r²SCAN+rVV10 run on Fe2Co3Ge (space group P-3m1) finished: electronic density of states near the Fermi level (within about 0.4 eV) = 0.306 states/eV per atom, spin polarization P close to the Fermi level = -3.73 %, largest single-site spin moment (m_max) = 3.173 μB